{"formula": "C_i near the SiO2/4H-SiC(11-20) interface", "case": "in amorphous SiO2, 4.6 Å from interface 2, coordinated by 1 O and 1 Si in charge state +2 and by 1 O and 2 Si in charge state -2", "xc": "r2SCAN", "remark": "one site in one model; includes a wider rearrangement of the stack; not converged with the cell's size; the same calculation in HSE06 missed its lab check", "effective correlation energy U_eff at charge state 0 [eV]": 2.02, "effective correlation energy U_eff at charge state -1 [eV]": 1.05}